First-principles data

Within DFT-r2SCAN, the (331) facet of Ti3Os2SnO [Fd-3m, no. 227] is found to have a surface energy of 1.80 J/m2.